Formula & Space group & Case & Theory & Remark & Result \\
\hline
Hg4Gd3Ge & I4/mcm, tetragonal & - & PBE+U & - & cell parameter a 8.165 Å; c 12.18 Å \\
titanium disulfide (TiS2) & - & two-dimensional crystal & PBE & - & E_vac − E_VBM 5.90 eV \\
2H-WSSe & - & - & GFN1-xTB (tight binding) & - & C33 88.26 GPa; C44 15.04 GPa; ν_VRH 0.230 \\
Pb4C3Ge & P3m1, trigonal & - & LDA & - & average volume per atom 19.7 Å³/atom \\
CaPbHf2O6 & Amm2 & - & LDA & doubtful: it includes the strain energy of another functional's geometry & ΔHf -3.45 eV/atom \\
Sr4Bi2O & I4/mmm & - & PBE+D3(BJ) & doubtful: it includes the strain energy of another functional's geometry & ΔHf -1.65 eV/atom \\
Chevrel-phase SnMo6S8 & - & -1.6% uniaxial deformation along [0001] & PBEsol & doubtful & electronic density of states near the Fermi level (within about 0.4 eV) 0.481 states/eV per atom \\
WMo2ReS8 & P3m1 & - & r2SCAN & - & magnetic moment per atom 0.08 Bohr magnetons per atom \\
SnSi4C5 & R3m & +1.5% biaxial strain in the (10-10) plane & PET-MAD-S 1.6 (machine-learned potential) & - & average volume per atom 11.8 Å³/atom \\
ZnCs4Cl6 & Im-3m, cubic & under an applied pressure of 4.5 GPa & PBE0@PBE & - & calculated smallest direct gap 6.215 eV \\
SnInAg2 & P4/mmm, tetragonal & biaxially strained by +3% in the (001) plane & PBE+SOC & doubtful & ⟨vF⟩ 10.35 10⁵ m/s \\
VMoSe4 & P-6m2, hexagonal & - & rev-vdW-DF2 & - & cell parameter a 3.309 Å; c 12.82 Å; density ρ 6.322 g/cm^3; average nearest-neighbor distance 2.515 Å; minimum first-shell distance around Se 2.489 Å; longest Se–X distance (X = first-shell neighbor) 2.540 Å \\
Al4Mn3O6F6 & I-43m, cubic & - & PBE+U & - & average volume per atom 15.6 Å³/atom \\
AlNaSTe & Pmm2, orthorhombic & - & r2SCAN & - & electron band mass 0.28 m_0 \\
iron arsenic sulfide (FeAsS) & P2_1/c, monoclinic & biaxially strained by -1.5% in the (001) plane & PBEsol & doubtful & hole eff. mass (directional harmonic avg.) 1.519 m_0 \\
LaMg7 & P4/mmm, tetragonal & biaxially strained by +2% in the (001) plane & r2SCAN & without LO-TO splitting & top zone-centre optical mode 242 cm-1 \\
Sb3Al3N2As4 & P3m1, trigonal & - & revPBE+D3(BJ) & - & electronic density of states near the Fermi level (within about 0.4 eV) 0.298 states/eV per atom \\
Co3Fe3Mn2 & Pmm2, orthorhombic & - & MACE-MPA-0 (machine-learned potential) & - & ΔHf 0.04 eV/atom \\
HfZr2TiO8 & Cmm2 & +1.6% biaxial strain in the (001) plane & PET-MAD-S 1.6+D3(BJ) (machine-learned potential) & - & average volume per atom 12.3 Å³/atom \\
MnCrTe2 & Pnnm, orthorhombic & - & PET-OMat-S (machine-learned potential) & - & average volume per atom 23.3 Å³/atom \\
Ta2WC3 & Cmcm & - & PBEsol & - & average volume per atom 10.7 Å³/atom \\
antifluorite Mg2Sn & Fm-3m & +3% shear strain between [001] and [110] & PET-OMAD-S (machine-learned potential) & - & lowest optical phonon frequency at Γ (imaginary shown as negative) 179.1 cm-1 \\
PbBi2Ca & P4/mmm, tetragonal & - & PET-OMat-S (machine-learned potential) & - & ΔHf -0.36 eV/atom \\
Ge5SiN8 & I-4 & -2.4% biaxial strain in the (001) plane & PBEsol & - & strain component in the direction normal to (001) 2.802 % \\